When Ta4FeNi (space group P4/mcc) is calculated with r²SCAN, the plasma frequency is 2.96 eV, the rms Fermi velocity is 2.40 ×10⁵ m/s, the resistivity times mean free path is 15.4 ×10⁻¹⁶ Ω m², the lowest plasma frequency is 2.88 eV, the highest plasma frequency is 3.13 eV and the resistivity times mean free path along best axis is 14.1 ×10⁻¹⁶ Ω m².
When Sc3TiCo8 (space group R3m) is calculated with r²SCAN, the plasma frequency is 3.18 eV, the rms Fermi velocity is 2.26 ×10⁵ m/s, the resistivity times mean free path is 13.2 ×10⁻¹⁶ Ω m², the lowest plasma frequency is 2.97 eV, the highest plasma frequency is 3.27 eV and the resistivity times mean free path along best axis is 12.4 ×10⁻¹⁶ Ω m².
When Sr2Rh4Sn3Sb (space group No. 115) is calculated with r²SCAN, the plasma frequency is 3.49 eV, the rms Fermi velocity is 4.54 ×10⁵ m/s, the resistivity times mean free path is 19.8 ×10⁻¹⁶ Ω m², the lowest plasma frequency is 2.13 eV, the highest plasma frequency is 4.01 eV and the resistivity times mean free path along best axis is 15.0 ×10⁻¹⁶ Ω m².
We ran r²SCAN+rVV10 on CsRb2Ag2Cl7 (space group No. 139) and found that its plasma frequency is 2.42 eV, its rms Fermi velocity is 5.87 ×10⁵ m/s, its resistivity times mean free path is 50.0 ×10⁻¹⁶ Ω m², its lowest plasma frequency is 0.23 eV, its highest plasma frequency is 2.96 eV and its resistivity times mean free path along best axis is 33.4 ×10⁻¹⁶ Ω m².